aqueous cleavage of the B-N bond of B(OH)2-NHB(NH2)2 (a cluster model of boron nitride) by acid hydrolysis with H3O⁺, extra explicit waters: 3, etchant: 1 M, mechanism: associative / ωB97M-V/C-PCM//B3LYP-D4 (remark: this method missed its lab check; in ωB97M-V/SMD it lies below a neighboring minimum, so is no barrier from that side) / free energy at 25 °C of the third activated complex (cleavage of the B-N bond) with the separated reactants taken as zero 14.5 kJ/mol
SiO$_2$ on the basal planes of 4H-SiC, O vacancy (charge +2; 3.8 Å into the amorphous SiO2 from the interface at the C face (000-1) of 4H-SiC; nearest its centre are O at 2.3 Å, Si at 2.6 Å and O at 2.8 Å) in a stack / PBEsol on HSE06 geometries (remark: atoms' shifts narrowly missed their lab check; one small model of the interface; atoms move off their sites) / defect-induced ΔE$_B$(O 1s) (initial state, one atom 3.0 Å from the defect center, highest of 3 distinct values there) 1.59 eV / defect-induced initial-state O 1s CLS of a single atom at 3.2 Å from the centre of the defect 1.22 eV / defect-induced initial-state Si 2p CLS of a single atom at 3.2 Å from the centre of the defect 1.88 eV / defect-induced initial-state O 1s CLS of a single atom at 3.3 Å from the centre of the defect 0.71 eV / defect-induced initial-state O 1s CLS of a single atom at 3.4 Å from the centre of the defect 0.74 eV / defect-induced initial-state O 1s CLS of a single atom at 3.5 Å from the centre of the defect 1.44 eV
intermetallic SrSn in Cmcm, structure optimized with r2SCAN, axes chosen so that b > a > c / r2SCAN + spin-orbit coupling / average carrier speed at the Fermi level 5.22 ×10⁵ m/s
amorphous InGaZnO$_4$ quenched at 3 K/ps, O atom (bonded to 3 In and 1 Ga; 2.95 Å from the defect) at an O vacancy holding one H (charge -1; as H on metal; the missing O was bonded to 2 Ga and 2 Zn; nearest metals Zn at 1.3 Å, Zn at 1.6 Å, Ga at 2.3 Å, In at 2.8 Å and Ga at 3.2 Å) / DFT (r2SCAN) (remark: not checked against measurements; a learned potential made the glass; it may ionize in a larger cell; metals trap two of the electrons, and in HSE06 such forms are almost never as stable as charge +1; without the cell's charged background, about 0.2 eV higher per unit of positive charge; with the core hole its sign may differ) / initial-state ΔBE(O 1s) vs. the O mean in the defect-free film 0.46 eV / initial-state contribution to the O 1s binding energy shift, referenced to the same atom with no defect present 0.03 eV
clean (100) surface of TiN, reaction EtSH → SH* + C2H5* (EtSH = ethanethiol), in-plane cell area 1.16 nm² / r2SCAN+rVV10 (remark: this method missed its lab check on barriers; a lower path may exist) / activation barrier from the adsorbed state 0.93 eV / ΔE$_{TS}$ (vs. separated reactants) 0.08 eV
amorphous In-Ga-Zn oxide (In:Ga:Zn = 5:1:6), O atom (bonded to 1 In and 3 Zn; 3.13 Å from the defect) at interstitial H (charge -1; as a hydroxyl; nearest metals Zn at 2.4 Å, Ga at 2.5 Å, Zn at 2.6 Å, In at 2.8 Å and In at 3.0 Å) / LAK on r2SCAN geometries (remark: such values missed their lab check; a learned potential made the glass; it may ionize in a larger cell; metals trap two of the electrons, and in HSE06 such forms are almost never as stable as charge +1) / ¹⁷O C_Q -2.78 MHz
the aqueous reaction HBr + GaCl2(PH2)(H2O) → PH3 + GaBrCl2(H2O), undissociated molecules at 1 mol/L in pure water, no explicit solvent / r2SCAN-D4/SMD//B3LYP-D4 (remark: checked against only a few measurements) / free energy of reaction ΔG$_r$ (T = 25 °C) -73.1 kJ/mol
gaseous TaCl(NMe2)⁻, triplet, anion of: chloro(dimethylamido)tantalum / ωB97X-D3(BJ) (remark: a ground state's spin is unsure) / internuclear separation R(Ta–Cl) 2.382 Å / internuclear separation R(Ta–N) 2.022 Å / angle Cl-Ta-N 159 degrees
SiH$_2$Cl$_2$ on clean Cu(111), coverage 1.14 × 10¹⁴ cm⁻², molecular state / rev-vdW-DF2 / shortest bond from adsorbate Si to surface Cu 2.35 Å
reaction in water of the HF$_2$⁻ anion with the silicon nitride model compound Si(NH$_2$)$_2$F-NHSiH$_3$ to break the Si–N bond, extra explicit waters: 6, etchant: 1 M, mechanism: associative / B3LYP-D4/C-PCM (remark: this method missed its lab check; probably overstates the barrier, as another protonated group would leave first; ωB97M-V's Si-N barriers are far below those from measured etch rates) / free energy difference at 25 °C between the two points that fix the ωB97M-V barrier (upper minus lower) 47.2 kJ/mol
clean C54-TiSi$_2$(001), surface Ti atom (bonded to 8 Si, and to Cl of the adsorbate; 0.1 Å above the adsorbate-free surface's top heavy atom; one of 2 alike) beside reacted SiH2Cl2 (split into SiH2 (on Si and Ti) and 2 × Cl (on Ti)), surface coverage 0.64 nm⁻² / r2SCAN ΔSCF on r2SCAN+rVV10 geometries (remark: its lab check passed, but had no case like this; the thin slab distorts; the surface is metastable, as it has a lower form; its calibration, in a metal, may not carry over; other products may be lower) / Ti 2p3/2 BE (vs. E$_F$, one-point calibration to experiment) 454.24 eV
isolated system of one neutral iron atom and one neutral mercury atom, lowest-lying state found, unrestricted orbitals / scalar-relativistic r2SCAN / ⟨S²⟩ at 2.4 Å 6.05 / ⟨S²⟩ at 2.6 Å 6.02
Ni in Fm-3m, Cr on Ni's site / RPBE / m$_{loc}$ (solute) -2.2 Bohr magnetons / difference in total spin moment between the defective and perfect supercells, M(defect) − M(perfect) -5.4 Bohr magnetons
silicon (Si), substitutional S dopant complexed with a C interstitial, overall spin moment 1 μB when the defect charge is +1, 0 μB when it is 0 / DFT (r2SCAN) (remark: the same atoms are lower as another defect; one charge would lose its carrier to a band; from an extrapolated curve; such barriers missed their lab check, and real ones can be far lower) / classical thermal barrier for electron capture from the 1D configuration-coordinate model, starting charge state +1 1.54 eV
trimolybdenum silicide (Mo$_3$Si) in Pm$\bar{3}$n, W atom occupying a Si lattice site / LAK + defect scattering theory (remark: not checked against measurements) / dilute-limit defect resistivity per at.% 18.6 μΩ cm per at.%
ZnO(0001) (wurtzite, hydroxylated, bridging OH 5.6/nm²), reaction OH* + BuSH → SBu* + H2O (BuSH = butanethiol), cell footprint 1.08 nm², gas pressure set to 10 Pa / transition-state theory on ωB97M-V//r2SCAN+rVV10 (remark: r2SCAN+rVV10 missed its lab check on sticking probabilities; an upper limit; includes a rearrangement of the surface; no saddle was found; the polar slab has an unscreened field; with estimated vibrations) / log10 of the net rate per site in s⁻¹ at 150 °C, for this reaction in the absence of competing ones 4.4 / log10 of the net rate per site in s⁻¹ at 250 °C, for this reaction in the absence of competing ones 4.4 / log10 of the net rate per site in s⁻¹ at 350 °C, for this reaction in the absence of competing ones 4.3 / log10 of the net rate per site in s⁻¹ at 450 °C, for this reaction in the absence of competing ones 4.3
CHCHC(C)O(a) → CCHC(C)O(a) + H(a) on the Ru(10$\bar{1}$5) facet / harmonic transition-state theory on r2SCAN+rVV10//rev-vdW-DF2 (remark: the same calculation in rev-vdW-DF2 missed its lab check on barriers) / log10 k$_{fwd}$ (s⁻¹) at 200 °C 10.7 / log10 k$_{fwd}$ (s⁻¹) at 300 °C 11.2 / log10 k$_{fwd}$ (s⁻¹) at 400 °C 11.5 / base-10 logarithm of the per-site reverse rate constant in s⁻¹ at 300 °C and unit coverages 6.5
surface reaction between Zn(C$_2$H$_5$)$_2$F* and MoOF$_3$* giving MoO(C$_2$H$_5$)F$_3$* and Zn(C$_2$H$_5$)F* on molybdenum (110) / rev-vdW-DF2 (remark: this method puts whole depositions too far uphill; a bond is so stretched that an adsorbate may be little more than its pieces) / energy change of the surface reaction, each species adsorbed on its own 0.00 eV
amorphous In-Zn oxide (In:Zn = 1:3), Zn atom (neighbours O at 1.98, 2.02, 2.03 and 2.18 Å; nearest metal Zn at 2.92 Å; 2.1 Å from the defect) at an O vacancy (charge +1; the missing O was bonded to 4 Zn; nearest metals Zn at 1.9 Å, Zn at 2.1 Å, Zn at 2.3 Å, Zn at 2.4 Å and Zn at 3.4 Å) / DFT (r2SCAN) (remark: not checked against measurements; a learned potential made the glass; the structure isn't a minimum in HSE06; it may ionize in a larger cell; the isotropic part lacks core polarization; this form is never the stable one in HSE06) / ⁶⁷Zn isotropic hyperfine parameter A$_{iso}$ 50.7 MHz / principal value of A(⁶⁷Zn) with the smallest magnitude 46.6 MHz / principal value of A(⁶⁷Zn) with the second-largest magnitude 49.3 MHz / largest-magnitude ⁶⁷Zn A-tensor principal component 56.2 MHz
3C-silicon carbide, Sn atom occupying a Si lattice site, neutral, defect concentration 1 × 10²⁰ cm⁻³ / HSE06 (partly with r2SCAN force constants) + T-matrix and Boltzmann transport (remark: the same calculation in r2SCAN missed its lab check; from a small supercell, whose images affect the defect strongly) / ⟨τ$_{ph}$-def⁻¹⟩ at 2 THz (mass difference only) 0.89 ns⁻¹ / ⟨τ$_{ph}$-def⁻¹⟩ at 3 THz (mass difference only) 7.1 ns⁻¹ / ⟨τ$_{ph}$-def⁻¹⟩ at 4 THz (mass difference only) 52 ns⁻¹ / ⟨τ$_{ph}$-def⁻¹⟩ at 6 THz (mass difference only) 320 ns⁻¹ / ⟨τ$_{ph}$-def⁻¹⟩ at 8 THz (mass difference only) 82 ns⁻¹ / ⟨τ$_{ph}$-def⁻¹⟩ at 12 THz (mass difference only) 59 ns⁻¹
amorphous oxide with a metal composition of In:Ga:Zn = 3:1:2, O atom (bonded to 2 In, 1 Ga and 1 Zn at 1.95 to 2.43 Å), quenched sample no. 2, free of defects / LAK on r2SCAN geometries (remark: such values missed their lab check; a learned potential made the glass) / ¹⁷O C_Q 2.36 MHz
interstitial O in a non-crystalline In-Ga-Zn mixed oxide (In:Ga:Zn = 4:1:1 by moles of metal), site whose relaxed q = 0 state is a peroxy group, bonds in Å: first O to Zn 2.01, In 2.21 and In 2.65, second O to In 2.20 and 2.26 / DFT (r2SCAN) (remark: a learned potential made the glass; not checked against measurements, and a related check on crystals missed; one site in one model; includes a lasting rearrangement of the glass) / trap level E$_t$ − E$_v$ (2-/0) 1.11 eV
monoclinic ZrO$_2$, space group P21/c, with Al on 9.38% and V on 9.38% of cation sites, fully relaxed Zr$_{26}$Al$_3$V$_3$O$_{64}$ supercell, one special quasi-random structure / hybrid DFT (HSE06) (remark: not checked against measurements) / tr(ε$_∞$)/3 4.56
alpha-quartz silica in P3$_2$21, C atom occupying a Si lattice site complexed with a Ge atom occupying a Si lattice site, charge +1, spin 1/2, about C1 symmetry, nucleus: O with 2 Si at 1.60 to 1.62 Å, 2.57 Å from the atom with the most spin / hybrid DFT (HSE06) / ¹⁷O principal hyperfine coupling constant (smallest in magnitude) 6.94 MHz / oxygen-17 hyperfine interaction tensor eigenvalue with the middle absolute value 6.97 MHz / ¹⁷O principal hyperfine coupling constant (largest in magnitude) -22.4 MHz / core correction A$_{1c}$ to the ¹⁷O Fermi-contact hyperfine coupling 7.90 MHz